With PBEsol, we obtain for CoPtCu in P3m1, No. 156 (under biaxial strain of -1.6% in the (0001) plane) a DOS within ~0.2 eV of EF of 0.875 states/eV per atom, an average band velocity magnitude at EF of 3.882 10⁵ m/s, a spin polarization near the Fermi level of -62.04 %, a max. atomic spin moment ms of 1.737 μB, a strain energy per atom of 9.906 meV per atom and a mean biaxial stress (tension positive) of -7.910 GPa. Calculations on BiTaTe4 in P-6m2, No. 187 (uniaxially strained by -2.25% along [11-20]) with rev-vdW-DF2 yield a DOS within ~0.2 eV of EF of 0.863 states/eV per atom, a strain energy per atom of 1.368 meV per atom and an applied uniaxial stress (σ > 0 for tension) of -0.520 GPa. Calculations on Ti3VSi2Ge2 in Pmmm (at 8 GPa) with AM05 yield a DOS within ~0.2 eV of EF of 0.642 states/eV per atom. Calculations on TiAs in F-43m, No. 216 with LDA yield a DOS within ~0.2 eV of EF of 1.138 states/eV per atom and an average band velocity magnitude at EF of 2.528 10⁵ m/s.